First-principles data

Calculations on monoclinic MnCr6Hf4VO32 (No. 8) with r2SCAN+rVV10 yield a formation energy of -2.28 eV/atom.
With DFT-r2SCAN, we obtain for rhombohedral LaCeN2 (No. 166) a density of 7.33 g/cm³, an energy above competing phases of 0 meV/atom, a cohesive energy of 5.99 eV/atom and a states at Fermi level of 0.59 per eV per atom.
Calculations on tetragonal Ca5Ag2Bi (No. 140) with DFT-r2SCAN yield a volume of 30.5 Å³/atom.
Calculations on orthorhombic ScPtP (No. 62) with DFT-r2SCAN yield a formation energy of -1.35 eV/atom.